First-principles data

compound  case  functional  remark  result
4H-SiC(0001) covered with H  reaction AlCH3(g) + H* → AlH(CH3)* (insertion in a surface bond) at a surface Si atom, in-plane supercell area 0.98 nm²  RPBE//r2SCAN+rVV10  not checked against measurements  adsorption energy before reaction (negative if bound) 0.10 eV; reaction energy (from the separated reactants to the product) -0.80 eV
H-terminated Si₀.₅Ge₀.₅(100)-(2×1) surface with one H per dimer atom  etch step (*Ge)SiF3 + HF(g) → *GeH + SiF4(g) (HF breaking the last Si-Ge back bond; once the site has reacted with 2 HF), site with one Si atom initially bonded to three F (1.58, 1.59, 1.59 Å) and one Ge (2.37 Å), 1.22 nm² surface cell  ωB97M-V//r2SCAN+rVV10 with a CCSD(T) cluster correction  not checked against measurements; one random arrangement of the alloy  adsorption energy before reaction (negative if bound) -0.25 eV; reaction energy (from the separated reactants to the separated products) -1.38 eV; reaction energy (from the separated reactants to the adsorbed products, before desorption) -1.68 eV; desorption energy of the gaseous product 0.30 eV
stepped silicon (001)-(2×1) surface, rebonded SB edge structure, all other surface sites capped by H  reaction Si3H8(g) → SiH(SiH3)2* + H* (dissociative adsorption) at the two atoms of the upper terrace's last dimer (bare Si and bare Si), in-plane supercell area 4.73 nm²  HSE06-D3(BJ)//r2SCAN+rVV10  not checked against measurements  adsorption energy before reaction (negative if bound) -0.70 eV; reaction energy (from the separated reactants to the product) -2.72 eV
bare germanium (001) wafer surface, 2×1 reconstructed  reaction SiH4(g) → SiH3* + H* (dissociative adsorption; SiH3 goes to the Sn atom and H to the Ge atom) at neighbouring atoms of two dimers in one row (bare Ge and bare Sn), in-plane supercell area 2.56 nm²  HSE06-D3(BJ)//r2SCAN+rVV10  not checked against measurements  adsorption energy before reaction (negative if bound) -0.48 eV; reaction energy (from the separated reactants to the product) -0.99 eV